First-principles data

## CaSbO3 (R-3), +1.5% shear strain between [11-20] and [0001]
HSE06 results
calculated bandgap energy: 2.6 eV

## trigonal ordered Cd0.25Hg0.75S0.625Se0.375 (#156)
HSE06 results
calculated bandgap energy: 0.3 eV

## orthorhombic MgAg2TeSe4 (#74), +1% (010) biaxial strain, out-of-plane dimension fixed
TM results
calculated bandgap energy: 0.0 eV

## monoclinic LiAgSiSSe2 (#4)
SOGGA11-X results
calculated bandgap energy: 4.8 eV

## ScGeTaO6 (P42nm)
HSE06 results
calculated bandgap energy: 4.0 eV

## M'-LuTaO4 (P2/c), +0.75% biaxial strain in the (010) plane
SCAN results
calculated bandgap energy: 4.5 eV

## tetragonal Y2Cu4Sb5 (#139)
HSE06 results
calculated bandgap energy: 0.0 eV

## Co2O (Pnnm), on the lattice of Co2N
PBEsol+DMFT results
calculated bandgap energy: 0.0 eV